DFT results

rev-vdW-DF2 run on Al5As2Sb3 (Cm) finished: directionally averaged hole effective mass (harmonic mean) = 0.204 m_0
DFT (PBEsol) run on Zr3TiNi4In2Sb2 (C2) finished: mean atomic volume = 18 A^3/atom
PET-OMat-S (machine-learned potential) run on CeNiB4 (I4/mmm), Nd substituting for Ce (21-fold site), 1 in 4 finished: substitutional energy = 0.3 eV
r2SCAN meta-GGA run on Ba2SnBi2 (P4/mbm), (100) surface, 8.4 Å film (remark: doubtful: the reference from which the result counts may be unsound) finished: E_surf = 0.4 J/m^2
HSE06 hybrid DFT run on Pb2O3 (Pnma), (001) surface, 5.9 Å film finished: ⟨d_NN⟩ = 2.113 Å, film thickness (nucleus to nucleus) = 4.747 Å, separation of the closest pair of atoms = 2.027 Å
PET-OMat-S+D3(BJ) (machine-learned potential) run on Hf2SSe3 (P2/m), Br substituting for S, 1 in 4 finished: substitutional energy = 0.1 eV
r2SCAN meta-GGA run on Ba3TaSn2O9 (P2/m), neutral barium vacancy (site 1 of 2), 30-atom simulation cell finished: average outward movement of the atoms coordinating the defect site = 0.093 Å, maximum host-atom displacement = 0.198 Å
v2-sregTM run on Co3Cu4 (R3) finished: magnetic moment = 0.7 μB/atom
HISS+SOC run on Sc3Ir2Sn (P4/mmm), (101) surface, 9.0 Å film (remark: doubtful: it includes the strain energy of another functional's geometry) finished: E_surf = 1.8 J/m^2
r²SCAN+SOC run on BaAuZn2Si (I4mm) finished: formation enthalpy = -0.5 eV per atom
MS-B86bl run on Zr5Pt (Cmmm) (remark: doubtful: it includes the strain energy of another functional's geometry) finished: formation enthalpy = -0.3 eV per atom
r²SCAN+SOC run on SrCa3Rh2Ag2N2 (Fmmm) finished: DOS within ~0.4 eV of E_F = 0.369 states/eV per atom, mixing energy relative to Ca2RhAgN and Sr2RhAgN in the P4/mmm structure = 12.50 meV per atom
DFT (PBEsol) run on Sn3Ge7Si6 (Cm), gallium-on-germanium substitution (site 2 of 7), substituted fraction x = 1/14 finished: DOS within ~0.4 eV of E_F = 0.112 states/eV per atom
HSE06 hybrid DFT run on In2Ga2BAs5 (I-4m2) finished: average electron effective mass = 0.06 m_0
rev-vdW-DF2 run on Hf2TaSe6 (C2/m), 2D slab, 1-layer slab finished: calculated band gap = 0.0 eV
BLYP run on YbCuAs2(100) slab (P4/nmm), 9.7 Å thin film finished: E_vac − E_F = 3.9 eV